DFT results

Compound	Symmetry	System	Functional	Remark	Result
Ag5Al6(100) surface	C2/m, monoclinic	film thickness 9.3 Å	GGA-PBEsol	-	DOS within ~0.2 eV of EF 0.283 states/eV per atom
Pt3NiO8	R-3m	-	r2SCAN+rVV10	-	effective mass of electrons 2.32 mₑ
CsKZn2As2	P-3m1, trigonal	-	r2SCAN+D4+SOC	-	effective mass of electrons 0.08 mₑ
Cd2OS	P3m1, trigonal	neutral V_{O}, 36 atoms per supercell, pure elements as reference	SevenNet-l3i5 (machine-learned potential)	-	E_form 2.5 eV
InBi4Se7	P-3m1, trigonal	neutral V_{Bi} (site 1 of 2), supercell size: 36 atoms	r2SCAN+SOC	doubtful: the average over energy may be far from the value at the Fermi level itself, and can even change the other way	DOS within ~0.4 eV of EF 0.123 states/eV per atom
HfRhAs(010) surface	Pnma, orthorhombic	film thickness 7.8 Å	HSE	doubtful: it includes the strain energy of another functional's geometry	surface energy σ 2.1 J m-2
La3Ni4Si2	C2/m	(010) surface, 4.0 Å film	r2SCAN+rVV10	-	DOS within ~0.2 eV of EF 0.693 states/eV per atom
WMo3P6As2	Cm	Ge substituting for P (site 2 of 6), 1 in 18	r2SCAN+D3(BJ)	-	DOS within ~0.4 eV of EF 0.204 states/eV per atom
BiTe2Br4	P-1, triclinic	Se_{Te} (site 2 of 2), site fraction 1/8	rVV10	-	substitution energy 0.1 eV
Ba3LaS4(010) surface	P2/c, monoclinic	film thickness 8.7 Å	vdW-DF2	-	work function Φ 1.3 eV
KSnH	P21/m	(010) surface, 6.9 Å film	r²SCAN	-	surface energy σ 0.3 J m-2
InGa2N2As(11-20) surface	P3m1, trigonal	film thickness 7.1 Å	vdW-DF3-opt1	-	EA 4.7 eV
WRu	Pmma, orthorhombic	-	PET-OMAD-S (machine-learned potential)	-	volume 15 Å^3/atom
KAgF4	I4/mcm	O substituting for F, 12.5% O	GGA-PBEsol	-	net μ_spin per cell 1 μB; maximum atom-resolved spin moment 0.783 μB
TaMo3S6Se2	P-6m2	Cl substituting for Se, 1 in 8	r2SCAN+D3(BJ)+SOC	-	DOS within ~0.4 eV of EF 0.132 states/eV per atom
CaWO4	I41/a, tetragonal	Bi_{Ca}, site fraction 1/8	GGA-PBEsol	-	substitution energy 6.5 eV
V4Pt5Pd	P4/mmm, tetragonal	-	MACE-MPA-0 (machine-learned potential)	-	C44 105.4 GPa; Hill-averaged Poisson ratio 0.308
Sn4Ge6S2Te7Se	Pm, monoclinic	-	optB86b-vdW	-	threshold energy for strong absorption (10 per micrometer) 0.896 eV; reflectance at 589 nm 73.74 %; refractive index n (λ = 589 nm) 4.059; 589 nm extinction coefficient 6.019; refractive index n (λ = 193 nm) 1.011; 193 nm extinction coefficient 1.889
YSi2	-	(110) film, about 8 Å thick, with La for the outermost Y	rev-vdW-DF2	-	calculated band gap Eg 0.0 eV
LaYTa2O8	C2	Zr substituting for Ta (site 1 of 2), 1 in 4	GGA-PBEsol	-	net μ_spin per cell 0.962 μB; maximum atom-resolved spin moment 0.135 μB
YF3	P-3c1, trigonal	In_{Y}, site fraction 1/6	r2SCAN+D3(BJ)	-	calculated widest gap in the density of states around EF 5.856 eV; calculated HOMO-LUMO gap 5.856 eV
SrIn2N2(11-20) surface	P63/mmc, hexagonal	film thickness 3.5 Å	PET-MAD-S 1.6+D3(BJ) (machine-learned potential)	-	surface energy σ 0.9 J m-2
Cr2PdTe6	-	neutral Cr vacancy in a sheet, 36-atom cell	GGA-PBEsol	-	work function Φ 4.8 eV
TiRuP	P31m, trigonal	-	HSE	-	DOS within ~0.4 eV of EF 0.388 states/eV per atom